Simulation summary

Task: estimate the DFT (PBE) result for orthorhombic ordered Zr<sub>0.5</sub>Ti<sub>0.5</sub>Si in Pmn2<sub>1</sub>, orthorhombic (-2.4% biaxial strain in the (001) plane).
Answer: atomic volume 15.8 Å³/atom

Q: What does DFT (PBEsol) give for rhombohedral ordered PdSe<sub>0.75</sub>S<sub>1.25</sub> in R3, rhombohedral (+1.6% biaxial strain in the (0001) plane)?
A: The atomic volume is 18.0 Å³/atom.